Compound & System & Theory & Remark & Energy change from the stoichiometric interface (relative to F2 at 0 K, uncorrected) [eV per F added] \\
\hline
wurtzite Al$_{0.67}$Sc$_{0.33}$N(0001) thin-film capacitor with its top and bottom Pt(111) electrodes shorted together & 8 cation planes thick, ordered alloy with zigzag chains of the rarer cation, fcc Pt strained to fit the film, single domain, with 1/3 F added for each outermost cation at its top interface, polarized toward the top interface & PBEsol on r2SCAN+rVV10 geometries & not checked against measurements; includes any change in the interface's reconstruction & -2.63 \\